First-principles data

Q: What does r²SCAN give for SmRhH6 in R-3m?
A: The average Bader volume per Sm atom is 17.0 Å3, the average Bader volume per Rh atom is 16.5 Å3 and the average Bader volume per H atom is 5.8 Å3.

Task: estimate the r²SCAN result for Na2Cr3Te2Se4 in C2/m.
Answer: average Bader volume per Na atom 10.0 Å3, average Bader volume per Cr atom 11.1 Å3, average Bader volume per Te atom 40.4 Å3 and average Bader volume per Se atom 31.5 Å3

Task: estimate the r2SCAN+rVV10 result for Rb3AlSb2 in Ibam.
Answer: barycentre of the filled part of the Sb 5p band referenced to the valence band edge Ev -1.28 eV

Q: What does r²SCAN give for Ba2Au4In3Sb in P-4m2?
A: The closest Au–In contact distance is 2.73 Å, the closest Au–Sb contact distance is 2.86 Å and the closest Ba–Au contact distance is 3.64 Å.

Task: estimate the r2SCAN+rVV10 result for RbTl2TaSe4 in I-42m.
Answer: VB1–VB2 splitting 0.30 eV

Q: What does r²SCAN give for Sr2LaPtO6 in P2_1/c?
A: The Sr 4d partial density of states at the Fermi level per eV per Sr atom is 0.060, the La 5d partial density of states at the Fermi level per eV per La atom is 0.029, the La 4f partial density of states at the Fermi level per eV per La atom is 0.036, the Pt 5d partial density of states at the Fermi level per eV per Pt atom is 1.41 and the O 2p partial density of states at the Fermi level per eV per O atom is 0.32.

Q: What does r²SCAN give for La2Cu7Ga3 in P2/m?
A: The lanthanum electric field gradient (Vzz) is 4.48 ×10²¹ V/m², the lanthanum electric field gradient (EFG) asymmetry parameter is 0.22, the absolute value of eQV_zz/h at the lanthanum nucleus is 22.3 MHz and the highest zero-field quadrupole resonance frequency of the La nuclei is 4.76 MHz.

Q: What does HSE give for NbI2F2 in Immm?
A: The theoretical bandgap energy is 2.8 eV.

Task: estimate the r²SCAN result for Cs2CaNb2O7 in I4/mmm.
Answer: me* in the ab plane 0.32 m_0

Q: What does r²SCAN give for Ti2RhSi2 in P4/mbm?
A: The reflectance at a wavelength of 450 nm is 53 %, the reflectance at a wavelength of 550 nm is 52 %, the reflectance at a wavelength of 633 nm is 51 % and the reflectance at a wavelength of 650 nm is 51 %.

Q: What does r²SCAN give for La2MgP2 in P4/mbm?
A: The CIELAB lightness is 71, the CIELAB a* is 3, the CIELAB b* is 7 and the C*ab is 8.

Q: What does HSE give for ordered Rb0.5Li0.5Cl in Cmcm?
A: The theoretical bandgap energy is 6.6 eV.